When a (311) slab of PtAg$_3$ (Pm-3m) (3.6 Å thick layer) is calculated with HSE03 (remark: doubtful), the DOS near E$_F$ (about ±0.2 eV) is 0.290 states/eV per atom.